{"compound": "Sc-doped, O-deficient tetragonal HfO₂ (P42/nmc) with Sc on 6.25% of cation sites and compensating vacancies on 1.56% of O sites", "system": "0% biaxial strain relative to the polar phase's (001) plane, lowest-energy orientation for this phase, one Hf₃₀Sc₂O₆₃ SQS cell", "method": "r²SCAN+rVV10", "remark": "the tetragonal cell is distorted, and is tetragonal only on average", "effective coordination number of Sc": 5.9, "mean bond length of O [Å]": 2.132}